An O atom (bonded to 1 Ga and 3 Zn; 3.34 Å from the defect) at an O vacancy holding one H (charge -1; as H on metal; the missing O was bonded to 3 In and 1 Ga; nearest metals Zn at 1.4 Å, In at 1.8 Å, In at 2.3 Å, Ga at 3.0 Å and Ga at 3.5 Å) in reduced-density amorphous InGaZnO4 (ρ = 5.53 g cm⁻³) was studied in DFT-r2SCAN (remark: such values missed their lab check; a learned potential made the glass; metals trap two of the electrons, and in HSE06 such forms are almost never as stable as charge +1; includes a lasting rearrangement of the glass), where its ¹⁷O quadrupolar coupling constant C_Q equals 2.86 MHz and its ηQ equals 0.57.